Computed values

P + Sc system (two neutral atoms in free space), most stable electronic state found within the spin-unrestricted approach; scalar-relativistic LDA (remark: unlike r2SCAN's); 2M_S at R = 0.8 Å 2; 2M_S at R = 1.2 Å 0.00; 2M_S at R = 1.3 Å 0.00
an isolated pair of neutral Br and I atoms, lowest electronic state found, spin-unrestricted; scalar-relativistic r2SCAN; 2M_S at R = 1.3 Å 0.00; 2M_S at R = 1.4 Å 0.00; 2M_S at R = 1.5 Å 0.00; 2M_S at R = 1.6 Å 0.00; 2M_S at R = 1.8 Å 0.00; 2M_S at R = 2 Å 0.00
Si + Ge system (two neutral atoms in free space), most stable electronic state found within the spin-unrestricted approach; scalar-relativistic ωB97M-V (remark: unlike r2SCAN's); 2M_S at R = 0.4 Å 0.00
Se + Pd system (two neutral atoms in free space), most stable electronic state found within the spin-unrestricted approach; scalar-relativistic ωB97M-V (remark: unlike r2SCAN's); 2M_S at R = 0.3 Å 2; 2M_S at R = 0.4 Å 0.00; 2M_S at R = 1 Å 0.00
Cl + Cr system (two neutral atoms in free space), most stable electronic state found within the spin-unrestricted approach; scalar-relativistic r2SCAN; 2M_S at R = 0.5 Å 1; 2M_S at R = 0.6 Å 1; 2M_S at R = 0.7 Å 1; 2M_S at R = 0.8 Å 3; 2M_S at R = 0.9 Å 3; 2M_S at R = 1 Å 3
Ta + Re system (two neutral atoms in free space), most stable electronic state found within the spin-unrestricted approach; scalar-relativistic ωB97M-V (remark: unlike r2SCAN's); 2M_S at R = 0.6 Å 0.00; 2M_S at R = 0.7 Å 0.00; 2M_S at R = 2 Å 2
Ti + Lu system (two neutral atoms in free space), most stable electronic state found within the spin-unrestricted approach; scalar-relativistic MP2 (remark: unlike r2SCAN's); 2M_S at R = 1.8 Å 1; 2M_S at R = 2.2 Å 1
an isolated pair of neutral Sn and Xe atoms, lowest electronic state found, spin-unrestricted; scalar-relativistic r2SCAN; 2M_S at R = 2.8 Å 2; 2M_S at R = 3 Å 2; 2M_S at R = 3.25 Å 2